DFT results

When the (010) facet of β-WP2 (22.2 Å film) is calculated with DFT-PBE, the electronic density of states near the Fermi level (within about 0.2 eV) is 0.282 states/eV per atom. We ran DFT-PBE on a (001) film of NiSi (about 11 Å thick) and found that its electronic density of states near the Fermi level (within about 0.2 eV) is 0.377 states/eV per atom. We ran DFT-PBE on the (110) facet of monoclinic TiW4 (C2/m, No. 12) (8.4 Å film) and found that its electronic density of states near the Fermi level (within about 0.2 eV) is 0.835 states/eV per atom. When the (100) facet of orthorhombic TiGeSi (Fdd2, No. 43) (6.2 Å film) is calculated with PW91, the electronic density of states near the Fermi level (within about 0.2 eV) is 0.797 states/eV per atom.